DFT results

compound, symmetry, case, theory, γ_avg [J m⁻²], tensile surface stress averaged over both faces and all in-plane directions [N/m]
TaNb2Mo3, P4/mmm, "(001) surface, ending in Mo over Ta and, on the other side, ending in Nb over Mo and Nb", r2SCAN, 3.41, 1.8
cubic MgGa5O8(111), "F-43m, #216", "Ga termination above Mg and, on the other side, Ga termination above 3 O", r2SCAN, 0.32, 1.9